DFT results

Crystal	Space group	Method	Remark	net spin moment [μ_B/atom]
yttrium nickel bromide YNi2Br6	P-31m, trigonal	r²SCAN+rVV10	the magnetic order is undecided	0.33